Computed values

At the DFT (r2SCAN) level, the 155Gd Mössbauer spectrum of GdPdP (P63/mmc) shows an isomer shift δ at the Gd site referred to a source embedded in SmPd₃ of 0.57 mm/s, a signed quadrupole coupling constant (QCC) of Gd of -0.40 mm/s, an electric field gradient Vzz at Gd of -0.91 ×10²¹ V/m² and a Gd quadrupolar asymmetry parameter ηQ of 0.00.